Q: What does DFT (PBEsol) give for a neutral vacant Cr site (Va_Cr) (site 1 of 2) in SnCr4Se8 [R-3m] (26-atom cell)?
A: The average outward displacement of the defect's nearest neighbors is -0.059 Å and the largest atomic shift in the host crystal is 0.362 Å.